Calculated properties

We ran r2SCAN ΔSCF on r2SCAN+rVV10 geometries on a surface Cu atom (bonded to 2 H and O, and to Si of the adsorbate; 0.3 Å below the adsorbate-free surface's top heavy atom) beside reacted SiH3(NiPr2) (split into C6H16NSi (on Cu and O) and H (on Cu)) on bare Cu$_2$O (111) substrate (θ = 0.81 nm⁻²) (remark: its lab check passed, but had no case like this; another termination may be more stable; the surface is metastable, as it has a lower form; includes a rearrangement of the slab; other products may be lower; less sure for a transition metal in a compound) and found that its core-level Cu 2p3/2 binding-energy shift (relative to the substrate's own line) is 0.69 eV, its initial-state part of the Cu 2p3/2 shift (relative to the substrate's own line) is 0.12 eV and its final-state (screening) part of the Cu 2p3/2 shift (relative to the substrate's own line) is 0.57 eV.